First-principles data

## GeSCl2 (space group Pnna)
r²SCAN+rVV10 results
magnetic moment: 0.00 μB per atom

## dibarium trisilicate (Ba₂Si₃O₈) (space group No. 4)
HSE06 results
calculated least direct gap: 6.28 eV
calculated band gap with spin-orbit coupling: 6.28 eV